Within rev-vdW-DF2, the band of the O-H stretch of OH bonded to Si (the higher in wavenumber of 2 such; one mode per cell) at the reacting site after the step O-SiMe3* + Si2Cl6 → O-Si(SiCl3)Cl2* + SiMe3Cl (earlier: SiMe3(NMe2) binds at O-H and loses NMe2 as HNMe2; SiCl3 = trichlorosilyl) on α-cristobalite SiO2(101) surface with 4.9 single silanol groups per nm² (1.6 nm² cell) (remark: the product may have lower forms) is found to have an average interatomic distance in the bonds that stretch of 0.971 Å.